Calculated properties

gaseous HfCl4(NHMe2), name: tetrachloro(dimethylamine)hafnium
functional: r²SCAN-D4//ωB97X-D3(BJ)
remark: not checked against measurements
vertical ionization potential: 10.07 eV
adiabatic ionization energy (cation is a weakly bound complex of fragments): 8.63 eV
VEA: 0.38 eV
adiabatic electron affinity: 0.70 eV
VDE of the anion: 1.51 eV